[r2SCAN+rVV10] Ge(110), with one F on each top Ge atom, etch step F(g) → F (on the site's own Ge), with the surface's Ge-Ge (the named bond) parted (the first reaction of F• near the Ge-Ge chain bond of (*Ge)(*GeF)GeF2; once the site has reacted with 1 F2), 1.36 nm² cell: length of the new Ge-F bond in the product = 1.72 Å